Co4P4SeS3 in R3 by GGA-PBEsol → me* 1.83 m₀
Tl2SBr2Cl4 in I4/mmm by r²SCAN → me* 0.49 m₀